- clean Ru(0001), inhibitor layer of pinacolborane (bound by HBpin → BC6H12O2* + ½ H2), 1.57 nm² cell, 0.6 molecules per nm²: r²SCAN+rVV10 mean net Bader charge of the largest adsorbed fragment per molecule -0.15 e